crystal  symmetry  theory  result
Y$_6$Mg$_2$AlIn$_3$  No. 107  PBEsol  C$_{33}$ 76.14 GPa; C$_{44}$ 56.21 GPa; Poisson's ratio (Hill) 0.273; aggregate compressional wave velocity V$_P$ 4.368 km s⁻¹; transverse elastic wave velocity in the polycrystal 2.443 km s⁻¹; Debye temperature from elastic constants 275.8 K
Lu$_2$HfN$_3$  No. 164  PBEsol  C$_{33}$ 425.9 GPa; C$_{44}$ 181.5 GPa; Poisson's ratio (Hill) 0.191; aggregate compressional wave velocity V$_P$ 5.908 km s⁻¹; transverse elastic wave velocity in the polycrystal 3.652 km s⁻¹; Debye temperature from elastic constants 519.0 K
V$_4$GaSnC$_2$  No. 187  PBEsol  C$_{33}$ 305.0 GPa; C$_{44}$ 124.7 GPa; Poisson's ratio (Hill) 0.243; aggregate compressional wave velocity V$_P$ 6.863 km s⁻¹; transverse elastic wave velocity in the polycrystal 3.997 km s⁻¹; Debye temperature from elastic constants 571.7 K
AgTlSnCl6  P312  PBEsol  C$_{33}$ 16.71 GPa; C$_{44}$ 7.79 GPa; max. Γ phonon freq. (computed cell) 281.6 cm⁻¹; Poisson's ratio (Hill) 0.370; aggregate compressional wave velocity V$_P$ 2.478 km s⁻¹; transverse elastic wave velocity in the polycrystal 1.125 km s⁻¹
La$_4$Au$_2$O  No. 139  PBEsol  C$_{33}$ 117.4 GPa; C$_{44}$ 14.20 GPa; Poisson's ratio (Hill) 0.368; aggregate compressional wave velocity V$_P$ 3.445 km s⁻¹; transverse elastic wave velocity in the polycrystal 1.576 km s⁻¹; Debye temperature from elastic constants 178.4 K
Cs$_2$SrF$_4$  No. 139  PBEsol  C$_{33}$ 61.84 GPa; C$_{44}$ 9.69 GPa; Poisson's ratio (Hill) 0.314; aggregate compressional wave velocity V$_P$ 3.470 km s⁻¹; transverse elastic wave velocity in the polycrystal 1.806 km s⁻¹; Debye temperature from elastic constants 210.3 K
La$_3$ZnCd$_2$  No. 123  HSE06  C$_{33}$ 63.72 GPa; C$_{44}$ 33.45 GPa; Poisson's ratio (Hill) 0.274; aggregate compressional wave velocity V$_P$ 3.394 km s⁻¹; transverse elastic wave velocity in the polycrystal 1.893 km s⁻¹; Debye temperature from elastic constants 203.3 K
Ti$_6$NiAs$_2$  No. 189  PBEsol  C$_{33}$ 217.4 GPa; C$_{44}$ 102.0 GPa; Poisson's ratio (Hill) 0.261; aggregate compressional wave velocity V$_P$ 6.662 km s⁻¹; transverse elastic wave velocity in the polycrystal 3.790 km s⁻¹; Debye temperature from elastic constants 506.8 K
TiNi2Si2  I4/mmm  PBEsol  C$_{33}$ 310.9 GPa; C$_{44}$ 76.82 GPa; Poisson's ratio (Hill) 0.333; aggregate compressional wave velocity V$_P$ 6.826 km s⁻¹; transverse elastic wave velocity in the polycrystal 3.416 km s⁻¹; Debye temperature from elastic constants 490.1 K
Ti$_4$S$_3$Se$_3$Te$_2$  No. 156  rVV10  C$_{33}$ 43.40 GPa; C$_{44}$ 6.61 GPa; Poisson's ratio (Hill) 0.293
Ta$_2$NbGa$_2$  No. 127  PBEsol  C$_{33}$ 293.7 GPa; C$_{44}$ 145.0 GPa; Poisson's ratio (Hill) 0.254; aggregate compressional wave velocity V$_P$ 5.349 km s⁻¹; transverse elastic wave velocity in the polycrystal 3.072 km s⁻¹; Debye temperature from elastic constants 400.8 K
MgYCu$_2$  No. 194  r2SCAN  C$_{33}$ 115.7 GPa; C$_{44}$ 34.65 GPa; Poisson's ratio (Hill) 0.321; aggregate compressional wave velocity V$_P$ 4.683 km s⁻¹; transverse elastic wave velocity in the polycrystal 2.405 km s⁻¹; Debye temperature from elastic constants 303.2 K
BaZnOTe  No. 156  HISS+SOC  C$_{33}$ 60.82 GPa; C$_{44}$ 20.37 GPa; Poisson's ratio (Hill) 0.307; aggregate compressional wave velocity V$_P$ 3.708 km s⁻¹; transverse elastic wave velocity in the polycrystal 1.956 km s⁻¹; Debye temperature from elastic constants 220.9 K
K$_4$HgSb$_2$  No. 166  PBEsol  C$_{33}$ 33.59 GPa; C$_{44}$ 3.02 GPa; Poisson's ratio (Hill) 0.305; aggregate compressional wave velocity V$_P$ 2.547 km s⁻¹; transverse elastic wave velocity in the polycrystal 1.350 km s⁻¹; Debye temperature from elastic constants 127.9 K
W$_3$TaSi$_8$  No. 123  PBEsol  C$_{33}$ 528.4 GPa; C$_{44}$ 210.2 GPa; Poisson's ratio (Hill) 0.175; aggregate compressional wave velocity V$_P$ 6.932 km s⁻¹; transverse elastic wave velocity in the polycrystal 4.351 km s⁻¹; Debye temperature from elastic constants 597.5 K
Hf$_2$SnAs$_3$  No. 115  PBEsol  C$_{33}$ 216.5 GPa; C$_{44}$ 30.44 GPa; direction-averaged ω$_p$ 4.024 eV; intraband plasma frequency ω$_p$ (E ∥ ab) 4.645 eV; c-axis Drude plasma frequency 2.329 eV; ⟨ρλ⟩ (orientational average) 20.97 10⁻¹⁶ Ω m²
TiTaV$_2$Ge$_2$  No. 99  PBEsol  C$_{33}$ 365.8 GPa; C$_{44}$ 68.92 GPa; direction-averaged ω$_p$ 3.695 eV; intraband plasma frequency ω$_p$ (E ∥ ab) 3.998 eV; c-axis Drude plasma frequency 2.999 eV; ⟨ρλ⟩ (orientational average) 15.11 10⁻¹⁶ Ω m²
TaNb2B6  R-3m  HSE06  C$_{33}$ 485.1 GPa; C$_{44}$ 235.9 GPa; Poisson's ratio (Hill) 0.211; aggregate compressional wave velocity V$_P$ 8.382 km s⁻¹; transverse elastic wave velocity in the polycrystal 5.073 km s⁻¹; Debye temperature from elastic constants 799.7 K
Mg$_2$Cd$_3$Se$_5$  No. 119  PBEsol  C$_{33}$ 59.48 GPa; C$_{44}$ 21.93 GPa; Poisson's ratio (Hill) 0.364; aggregate compressional wave velocity V$_P$ 3.855 km s⁻¹; transverse elastic wave velocity in the polycrystal 1.782 km s⁻¹; Debye temperature from elastic constants 198.3 K
Zr$_3$Ti$_3$Zn$_2$Si  No. 189  PBEsol  C$_{33}$ 140.6 GPa; C$_{44}$ 57.02 GPa; Poisson's ratio (Hill) 0.346; aggregate compressional wave velocity V$_P$ 5.431 km s⁻¹; transverse elastic wave velocity in the polycrystal 2.633 km s⁻¹; Debye temperature from elastic constants 338.6 K
AgCuZnSiSe$_4$  No. 82  PBEsol  C$_{33}$ 88.21 GPa; C$_{44}$ 30.59 GPa; Poisson's ratio (Hill) 0.343; aggregate compressional wave velocity V$_P$ 4.258 km s⁻¹; transverse elastic wave velocity in the polycrystal 2.080 km s⁻¹; Debye temperature from elastic constants 247.9 K
WMo$_3$Ru$_4$  No. 187  HSE06  C$_{33}$ 618.0 GPa; C$_{44}$ 127.1 GPa; Poisson's ratio (Hill) 0.323; aggregate compressional wave velocity V$_P$ 6.238 km s⁻¹; transverse elastic wave velocity in the polycrystal 3.190 km s⁻¹; Debye temperature from elastic constants 438.2 K
PbZn$_3$S$_4$  No. 121  PBEsol  C$_{33}$ 72.09 GPa; C$_{44}$ 2.53 GPa; max. Γ phonon freq. (computed cell) 312.6 cm⁻¹; Poisson's ratio (Hill) 0.450; aggregate compressional wave velocity V$_P$ 3.838 km s⁻¹; transverse elastic wave velocity in the polycrystal 1.155 km s⁻¹
CaRhGa3  I4mm  PBEsol  C$_{33}$ 131.9 GPa; C$_{44}$ 26.58 GPa; direction-averaged ω$_p$ 5.717 eV; intraband plasma frequency ω$_p$ (E ∥ ab) 5.890 eV; c-axis Drude plasma frequency 5.354 eV; ⟨ρλ⟩ (orientational average) 10.43 10⁻¹⁶ Ω m²